| Compound | Symmetry | Case | Functional | Remark | Migration barrier for diffusion in three dimensions (without zero-point energy) [eV] | Migration barrier for diffusion in three dimensions (with zero-point energy from r2SCAN) [eV] |
|---|---|---|---|---|---|---|
| Zr | P63/mmc | diffusion of interstitial B | PBEsol on rescaled r2SCAN geometries | the same calculation in r2SCAN missed its lab check on diffusivities | 1.42 | 1.38 |
| Ni2Si | Pnma | diffusion of interstitial S | PBEsol on rescaled r2SCAN geometries | not checked against measurements; the small cell strains the interstitial, raising its energy; the small cell strains the saddle, raising its energy; an unconverged hop may be higher | 0.52 | 0.51 |